First-principles data

| formula | symmetry | functional | E_f [eV/atom] |
|---|---|---|---|
| CuNF | R-3m | r2SCAN+D4 | -0.79 |
| LaAuC | C2/m | r2SCAN+rVV10 | -0.50 |